First-principles data

[r²SCAN with HSE06 band edges] kesterite-type Ag2ZnGeSe4, Ge_Zn (remark: further charges may be stable): ZPL (e⁻ capture at q = +2) = 0.63 eV, reorganization energy for electron capture by the q = +2 defect = 0.33 eV, mean phonon energy Eph for capture of an electron by the +2 charge state = 18 meV, lower-bound estimate of the Huang–Rhys parameter S for electron trapping in charge state +2 = 18.1, classical electron capture barrier ΔEb (initial charge +2) = 0.07 eV
[r²SCAN+rVV10] (111)-oriented zinc-blende HgSe surface (F-43m), outermost layer Se, subsurface Hg and, on the other side, outermost layer Hg, subsurface Se: mean E_surf = 0.68 J/m^2, mean tensile surface stress averaged over in-plane directions = -0.7 N/m